Simulation summary

TiNb<sub>2</sub>Au [P4/mmm, tetragonal] / r2SCAN / optical absorption per unit volume of a small spherical particle in water between 400 and 700 nm: 13 μm²/μm³ / optical absorption per unit volume of a small spherical particle in water between 700 and 1350 nm: 3.7 μm²/μm³
L10 PtZn / r2SCAN / optical absorption per unit volume of a small spherical particle in water between 400 and 700 nm: 23 μm²/μm³ / optical absorption per unit volume of a small spherical particle in water between 700 and 1350 nm: 4.8 μm²/μm³
ErCoIn<sub>5</sub> [P4/mmm, tetragonal] / r2SCAN / optical absorption per unit volume of a small spherical particle in water between 400 and 700 nm: 10 μm²/μm³ / optical absorption per unit volume of a small spherical particle in water between 700 and 1350 nm: 4.7 μm²/μm³
Sr<sub>2</sub>Pd<sub>2</sub>ZnAl [Ibam, orthorhombic] / r2SCAN / optical absorption per unit volume of a small spherical particle in water between 400 and 700 nm: 34 μm²/μm³ / optical absorption per unit volume of a small spherical particle in water between 700 and 1350 nm: 4.0 μm²/μm³
Ba7BiSb2O2 [I4/mmm] / r2SCAN+rVV10 / optical absorption per unit volume of a small spherical particle in water between 400 and 700 nm: 9.5 μm²/μm³ / optical absorption per unit volume of a small spherical particle in water between 700 and 1350 nm: 4.8 μm²/μm³
Cu<sub>3</sub>GeSeS<sub>3</sub> [Cm, monoclinic] / r2SCAN / optical absorption per unit volume of a small spherical particle in water between 400 and 700 nm: 8.5 μm²/μm³ / optical absorption per unit volume of a small spherical particle in water between 700 and 1350 nm: 15 μm²/μm³
CrB-type NdPt / r2SCAN / optical absorption per unit volume of a small spherical particle in water between 400 and 700 nm: 14 μm²/μm³ / optical absorption per unit volume of a small spherical particle in water between 700 and 1350 nm: 9.7 μm²/μm³
MgIrIn [Pmmm, orthorhombic] / r2SCAN / optical absorption per unit volume of a small spherical particle in water between 400 and 700 nm: 27 μm²/μm³ / optical absorption per unit volume of a small spherical particle in water between 700 and 1350 nm: 14 μm²/μm³